formula, symmetry, functional, volume per atom [Å³/atom]
ordered AlP₀.₆As₀.₄, R3m, GFN1-xTB (tight binding), 21.5